Crystal & Symmetry & Case & Theory & Remark & Result \\
\hline
Fe5Pd & P-3m1 & - & EAM (force field) & - & G_VRH 40.51 GPa; Young's modulus (Voigt–Reuss–Hill average) 109.3 GPa; elastic constant C11 204.1 GPa; elastic constant C12 90.78 GPa; elastic constant C13 67.67 GPa; elastic constant C33 224.3 GPa \\
Ti6W5Co & Immm & - & SevenNet-l3i5 (machine-learned potential) & - & G_VRH 47.34 GPa; Young's modulus (Voigt–Reuss–Hill average) 131.2 GPa; ν_VRH 0.386; longitudinal sound velocity vl (polycrystalline) 4.758 km/s; polycrystalline transverse sound velocity 2.052 km/s; Debye temperature ΘD from the average sound velocity 276.4 K \\
ScCrFe2C & P4/mmm & - & PET-OMat-S (machine-learned potential) & - & G_VRH 89.06 GPa; Young's modulus (Voigt–Reuss–Hill average) 223.7 GPa; elastic constant C11 293.8 GPa; elastic constant C12 102.5 GPa; elastic constant C13 65.36 GPa; elastic constant C33 320.3 GPa \\
PtCu5 & C2/m & - & SevenNet-0 (machine-learned potential) & - & G_VRH 42.07 GPa; Young's modulus (Voigt–Reuss–Hill average) 115.6 GPa; ν_VRH 0.374; longitudinal sound velocity vl (polycrystalline) 4.304 km/s; polycrystalline transverse sound velocity 1.932 km/s; Debye temperature ΘD from the average sound velocity 278.9 K \\
TaWIrCo5 & Amm2 & - & PET-OMat-S (machine-learned potential) & - & G_VRH 130.3 GPa; Young's modulus (Voigt–Reuss–Hill average) 333.6 GPa; ν_VRH 0.280; longitudinal sound velocity vl (polycrystalline) 5.466 km/s; polycrystalline transverse sound velocity 3.020 km/s; Debye temperature ΘD from the average sound velocity 433.1 K \\
Co2Mn3 & C2/m & - & MACE-MPA-0 (machine-learned potential) & not the ground state & G_VRH 94.83 GPa; Young's modulus (Voigt–Reuss–Hill average) 226.3 GPa; ν_VRH 0.193; longitudinal sound velocity vl (polycrystalline) 5.369 km/s; polycrystalline transverse sound velocity 3.310 km/s; Debye temperature ΘD from the average sound velocity 491.1 K \\
Ti3Si & Pm-3n & on the lattice of V3Si & PBEsol & doubtful & G_VRH 95.18 GPa; Young's modulus (Voigt–Reuss–Hill average) 254.7 GPa; elastic constant C12 173.7 GPa; ν_VRH 0.338; longitudinal sound velocity vl (polycrystalline) 8.315 km/s; polycrystalline transverse sound velocity 4.115 km/s \\
In5Al2N3P4 & R3m & - & PET-OMAD-S (machine-learned potential) & - & G_VRH 37.99 GPa; Young's modulus (Voigt–Reuss–Hill average) 99.79 GPa; elastic constant C11 143.7 GPa; elastic constant C12 60.98 GPa; elastic constant C13 54.51 GPa; elastic constant C33 176.4 GPa \\
AlGaTe2 & Cm & - & SevenNet-l3i5+D3(BJ) (machine-learned potential) & - & G_VRH 10.98 GPa; Young's modulus (Voigt–Reuss–Hill average) 28.96 GPa; ν_VRH 0.319 \\
CuAl2S3I & Cm & - & PET-OMat-S (machine-learned potential) & - & G_VRH 25.49 GPa; Young's modulus (Voigt–Reuss–Hill average) 64.58 GPa; ν_VRH 0.267; longitudinal sound velocity vl (polycrystalline) 4.745 km/s; polycrystalline transverse sound velocity 2.676 km/s; Debye temperature ΘD from the average sound velocity 313.0 K \\
BaCaPH & P6_3mc & - & optB88-vdW & - & G_VRH 16.34 GPa; Young's modulus (Voigt–Reuss–Hill average) 42.34 GPa; elastic constant C11 65.09 GPa; elastic constant C12 29.82 GPa; elastic constant C13 28.32 GPa \\
Y2Ga2Si2N & I4/mmm & - & PET-MAD-S 1.6 (machine-learned potential) & - & G_VRH 53.61 GPa; Young's modulus (Voigt–Reuss–Hill average) 132.4 GPa; elastic constant C11 152.4 GPa; elastic constant C12 67.66 GPa; elastic constant C13 27.26 GPa; elastic constant C33 201.6 GPa \\
SnGe3Si6 & I-4m2 & - & PET-OMAD-S (machine-learned potential) & - & G_VRH 40.49 GPa; Young's modulus (Voigt–Reuss–Hill average) 102.8 GPa; elastic constant C11 136.2 GPa; elastic constant C12 31.98 GPa; elastic constant C13 54.37 GPa; elastic constant C33 113.5 GPa \\
Ga4TeS3 & Pm & P1 order with 39% unlike pairs & SevenNet-0+D3(BJ) (machine-learned potential) & - & G_VRH 12.26 GPa; Young's modulus (Voigt–Reuss–Hill average) 31.92 GPa; max. Γ phonon freq. (computed cell) 307.5 cm^-1; total energy with respect to the Cm-ordered phase 0.876 meV/atom; ν_VRH 0.302 \\
Sc2Ir4SnGe & P4/nmm & - & PET-OMat-S (machine-learned potential) & - & G_VRH 75.71 GPa; Young's modulus (Voigt–Reuss–Hill average) 199.7 GPa; elastic constant C11 250.1 GPa; elastic constant C12 156.6 GPa; elastic constant C13 145.9 GPa; elastic constant C33 255.1 GPa \\
Ni3Fe & Pmmm & - & PET-OMat-S (machine-learned potential) & - & G_VRH 89.96 GPa; Young's modulus (Voigt–Reuss–Hill average) 231.2 GPa; total energy with respect to the Pm-3m structure 33.99 meV/atom; ν_VRH 0.285; longitudinal sound velocity vl (polycrystalline) 5.845 km/s; polycrystalline transverse sound velocity 3.205 km/s \\
Li4Au3Sb & I4/mmm & - & PET-MAD-S 1.6 (machine-learned potential) & - & G_VRH 25.39 GPa; Young's modulus (Voigt–Reuss–Hill average) 65.83 GPa; elastic constant C11 96.52 GPa; elastic constant C12 43.62 GPa; elastic constant C13 39.12 GPa; elastic constant C33 61.94 GPa \\
Nb3Si5C8 & P3m1 & - & SevenNet-l3i5 (machine-learned potential) & - & G_VRH 76.61 GPa; Young's modulus (Voigt–Reuss–Hill average) 203.1 GPa; elastic constant C11 328.4 GPa; elastic constant C12 129.4 GPa; elastic constant C13 120.2 GPa; elastic constant C33 350.4 GPa \\
Ga3B3As4Sb2 & P3m1 & - & MACE-MPA-0 (machine-learned potential) & - & G_VRH 30.24 GPa; Young's modulus (Voigt–Reuss–Hill average) 79.52 GPa; elastic constant C11 102.0 GPa; elastic constant C12 41.79 GPa; elastic constant C13 55.95 GPa; elastic constant C33 152.1 GPa \\
Hf2VRu & P4/mmm & on the lattice of Hf2TaRu & MACE-MPA-0 (machine-learned potential) & - & G_VRH 48.68 GPa; Young's modulus (Voigt–Reuss–Hill average) 126.4 GPa; elastic constant C11 217.3 GPa; elastic constant C12 51.30 GPa; elastic constant C13 70.99 GPa; elastic constant C33 135.5 GPa \\
VHg & Pm-3m & - & MACE-MPA-0 (machine-learned potential) & not the ground state & G_VRH 28.62 GPa; Young's modulus (Voigt–Reuss–Hill average) 77.31 GPa; total energy with respect to the P21/m structure 237.8 meV/atom; ν_VRH 0.351 \\
Co3Ru4Cu5 & P3m1 & - & SevenNet-0 (machine-learned potential) & - & G_VRH 31.09 GPa; Young's modulus (Voigt–Reuss–Hill average) 87.82 GPa; elastic constant C11 225.7 GPa; elastic constant C12 182.4 GPa; elastic constant C13 108.9 GPa; elastic constant C33 258.7 GPa \\
CsRbCdFeH6 & P3m1 & - & PET-OMat-S (machine-learned potential) & - & G_VRH 13.42 GPa; Young's modulus (Voigt–Reuss–Hill average) 33.19 GPa; elastic constant C11 31.48 GPa; elastic constant C12 13.96 GPa; elastic constant C13 -1.14 GPa; elastic constant C33 122.1 GPa \\
Yb2PdPtSb2 & P-4m2 & - & r2SCAN & - & G_VRH 37.03 GPa; Young's modulus (Voigt–Reuss–Hill average) 97.51 GPa; elastic constant C11 137.7 GPa; elastic constant C12 65.90 GPa; elastic constant C13 62.42 GPa; elastic constant C33 140.5 GPa \\